Calculated properties

When subsurface F_i below the stepped Mo(321) surface (the most weakly bound atom of an adsorbed layer of 5.4 F atoms/nm² (3 per cell), with the others left on the surface, most stable site up to 2.15 Å deep) is calculated with r2SCAN+rVV10 on rescaled rev-vdW-DF2 geometries (remark: the same calculation in rev-vdW-DF2 missed its lab check on pure metals), the ΔE relative to on-surface F is 5.56 eV. When subsurface interstitial F under the Al/Sc-terminated Al3Sc(111) surface (the most weakly bound atom of an adsorbed layer of 4.6 F atoms/nm² (4 per cell), with the others left on the surface, most stable site up to 2.15 Å deep) is calculated with BEEF-vdW on rescaled rev-vdW-DF2 geometries (remark: the same calculation in rev-vdW-DF2 missed its lab check on pure metals; metastable, as a structure with another adatom moved lies lower), the ΔE relative to on-surface F is 1.40 eV. We ran RPBE on rescaled rev-vdW-DF2 geometries on subsurface fluorine occupying an interstitial position in Si-terminated tetragonal MoSi₂(112) (the most weakly bound atom of an adsorbed layer of 4.8 F atoms/nm² (4 per cell), with the others left on the surface, most stable site 2.15 to 4.3 Å deep) (remark: the same calculation in rev-vdW-DF2 missed its lab check on pure metals; metastable, as a structure with a displaced host atom lies lower) and found that its ΔE relative to on-surface F is 5.88 eV. When F at a subsurface interstitial site of Si-terminated C54-TiSi₂(111) (axes a < b < c, the most weakly bound atom of an adsorbed layer of 4.4 F atoms/nm² (3 per cell), with the others left on the surface, most stable site up to 2.15 Å deep) is calculated with BEEF-vdW on rescaled rev-vdW-DF2 geometries (remark: the same calculation in rev-vdW-DF2 missed its lab check on pure metals; the clean surface is partly reconstructed; reference state: metastable, as a structure with another adatom moved lies lower), the ΔE relative to on-surface F is 3.07 eV. We ran BEEF-vdW on rescaled rev-vdW-DF2 geometries on atomic fluorine incorporated interstitially just below the Si-terminated (111) facet of CoSi₂ (the most weakly bound atom of an adsorbed layer of 4.0 F atoms/nm² (2 per cell), with the others left on the surface, most stable site up to 2.58 Å deep) (remark: the same calculation in rev-vdW-DF2 missed its lab check on pure metals; the thin clean slab is slightly more stable with its upper planes slid; metastable, as a structure with a displaced host atom lies lower) and found that its ΔE relative to on-surface F is 3.68 eV. We ran BEEF-vdW on rescaled rev-vdW-DF2 geometries on subsurface fluorine occupying an interstitial position in Al-terminated theta-CuAl₂(001) (the most weakly bound atom of an adsorbed layer of 5.5 F atoms/nm² (4 per cell), with the others left on the surface, most stable site up to 2.15 Å deep) (remark: the same calculation in rev-vdW-DF2 missed its lab check on pure metals) and found that its ΔE relative to on-surface F is 1.42 eV. When interstitial F in the Ir(111) subsurface (the most weakly bound atom of an adsorbed layer of 10.3 F atoms/nm² (6 per cell), with the others left on the surface, most stable site 2.15 to 4.3 Å deep) is calculated with rev-vdW-DF2 (remark: this method missed its lab check on pure metals), the ΔE relative to on-surface F is 6.18 eV.